formula; symmetry; method; result
monoclinic La6Ir3Ag; #11; r²SCAN+rVV10; "elongation of the equilibrium shape 1.21; flatness of the equilibrium shape 1.236; share of the equilibrium shape on its main form of face 26 %; mean surface energy of the equilibrium shape 0.87 J/m²; formation energy of a 5 nm particle -0.384 eV per atom; sphericity of the equilibrium shape 0.90"
Ta5Mo2; C2/m; r2SCAN meta-GGA; "elongation of the equilibrium shape 1.01; flatness of the equilibrium shape 1.01; mean surface energy of the equilibrium shape 2.84 J/m²; formation energy of a 5 nm particle 0.246 eV per atom; sphericity of the equilibrium shape 0.95"